First-principles data

Crystal & Case & Theory & Remark & Onset of the O K-edge absorption (where the cross-section reaches 0.25 Mb) [eV] & Centroid of the O K-edge absorption (over 528 to 548 eV) [eV] & Peak energy of the O K-edge absorption (1st of 3 peaks) [eV] & Peak energy of the O K-edge absorption (2nd of 3 peaks) [eV] & Peak energy of the O K-edge absorption (3rd of 3 peaks) [eV] \\
\hline
InGaZnO$_4$ (amorphous, low density, 4.75 g/cm³) & O atom (neighbours Ga at 1.82 Å (which has 4 O), Zn at 1.88 Å (3 O), In at 2.54 Å (4 O); 3.37 Å from the defect) at an O vacancy (charge 0; the missing O was bonded to 2 In and 1 Ga; nearest metals In at 1.5 Å, Ga at 1.9 Å, Zn at 3.0 Å, In at 3.1 Å and Ga at 3.4 Å), 1 eV broadening applied, energy calibrant: measured ZnO peak & r2SCAN with a full core hole & such values missed their lab check; a learned potential made the glass; includes a lasting rearrangement of the glass & 531.12 & 538.45 & 534.0 & 536.7 & 541.9 \\